Calculated properties

crystal; space group; system; method; result
CuY4La; P4/mmm, no. 123; with the lattice vectors of LaY4Ag; LDA; calculated energy band gap 0.00 eV
Ti2PdAg; P4/mmm; -; HSE06; ΔEf -0.17 eV/atom
MgBa2TeO6; Fm-3m, no. 225; -; rSCAN; CBM effective mass 0.37 m₀
Zn4S2SeTe; Pm, no. 6; +1.6% [100] uniaxial strain, lateral dimensions fixed; r²SCAN; "minimum optical phonon frequency ω_min at the Γ point (imaginary modes negative) 51.41 1/cm; mean electronic dielectric constant ε∞ 6.269; mean long-wavelength refractive index 2.504"